Simulation summary

Compound; Space group; experiment; Functional; G-modulus [GPa]; Young's modulus (Y) [GPa]; Poisson ratio; Crystal density [g/cm^3]; Bulk modulus [GPa]; Universal anisotropy index A^U
Y₂CuAl₃; P6₃/mmc; -; r²SCAN; 60.9; 148; 0.21; 4.64; 86.1; 0.05
Ga2Te3; Imm2; Ga2Te3 (sphalerite, F-43m): density = 5.75 g/cm³; r2SCAN+rVV10; 19.0; 47.1; 0.24; 5.54; 29.7; 1.1
cesium titanium trichloride (CsTiCl₃); C2/m; -; r2SCAN+U+rVV10; 9.2; 24.0; 0.30; 3.43; 20.1; 1.6
HfOsGe; P6̄2m; -; r²SCAN; 110; 283; 0.29; 15; 223; 0.08
Ag5Sb; C2/m; -; r²SCAN; 17.1; 48.1; 0.41; 9.78; 88.0; 3.8
Y₃CoPd; P2₁/m; -; r²SCAN; 19.6; 52.9; 0.35; 5.96; 54.6; 1.3
CaPd(BO3)2; R-3; -; r²SCAN; 60.9; 159; 0.30; 4.16; 126; 1.5
Na₃OsO₅; P3₁21; -; r²SCAN; 24.3; 62.7; 0.29; 4.80; 50.2; 0.06
CaIn₄Se₇; Pmn2₁; -; r2SCAN+rVV10; 10.2; 26.0; 0.27; 4.72; 18.6; 1.0
Sr₂NiPdAs₄; Amm2; -; r²SCAN; 32.5; 85.5; 0.32; 6.30; 76.7; 0.31
CsCaP₃O₉; Pnma; -; r²SCAN; 21.0; 52.7; 0.25; 2.83; 32.3; 1.4
Co2P2O7; P21/c; -; r2SCAN+U; 55.6; 144; 0.30; 4.09; 116; 0.87
TeSe; P1; -; r2SCAN+rVV10; 13.9; 34.7; 0.25; 5.69; 18.4; 5.4
Bi₂MgPtO₆; P2₁/c; -; r²SCAN; 62.5; 156; 0.25; 9.68; 103; 0.20
Ba₂Cu₂HfSe₅; C2/m; -; r2SCAN+rVV10; 28.6; 72.8; 0.27; 6.58; 53.1; 0.58
Rh₂PtInB; P4/mmm; -; r²SCAN; 75.5; 202; 0.34; 12.3; 211; 0.86
MgNi₄P₂; P4₂/mnm; -; r²SCAN; 64.1; 171; 0.34; 6.33; 175; 0.12
Ca₃Au₂; P4/mbm; -; r²SCAN; 17.7; 47.1; 0.33; 6.33; 45.8; 0.26
sodium triniobate (NaNb₃O₈); Ibam; -; r²SCAN; 52.9; 145; 0.37; 5.33; 186; 4.7
K₃GdF₆; P2₁/c; -; r²SCAN; 13.4; 35.3; 0.32; 3.42; 32.5; 0.49
Ba2Zn4GaAl3; P-4m2; -; r²SCAN; 31.4; 78.4; 0.25; 5.09; 51.7; 0.49
marcasite-type NiSe2; Pnnm; density = 6.72 g/cm³ (kullerudite, calculated from X-ray cell); r²SCAN; 49.2; 122; 0.24; 6.42; 77.6; 0.17
lanthanum pentaborate (LaB₅O₉); P2₁/c; -; r²SCAN; 56.0; 141; 0.26; 3.75; 94.1; 0.61
tribarium diantimonide (Ba₃Sb₂); P3̄m1; -; r2SCAN+rVV10; 13.6; 35.3; 0.30; 4.95; 28.6; 0.37
Fe₂Co; I4/mmm; -; r²SCAN; 105; 268; 0.27; 8.20; 196; 0.60
CaIr4Sn6; I-42m; -; r²SCAN; 63.8; 165; 0.29; 10.7; 132; 0.62
BaMnO3; P63cm; BaMnO3 (β, hexagonal, P63/mmc): density = 6.07 g/cm³ (pycnometry); r2SCAN+U; 34.0; 88.6; 0.30; 5.79; 75.0; 3.7
CrMnB; Fddd; -; r²SCAN; 188; 435; 0.16; 6.98; 212; 0.02
CuPd₃F₉; Cc; -; r²SCAN; 15.2; 38.8; 0.28; 4.82; 28.7; 0.69
Ba(C₂H₂O₄)(C₂O₄)·2H₂O; C2/c; -; r2SCAN+rVV10; 18.6; 47.2; 0.27; 2.79; 33.2; 0.72
SrNiRhCu; R3m; -; r²SCAN; 33.4; 87.9; 0.32; 6.61; 75.7; 4.3
NaGaH3BP2O10; C2/c; -; r²SCAN; 49.5; 120; 0.22; 3.19; 68.2; 0.81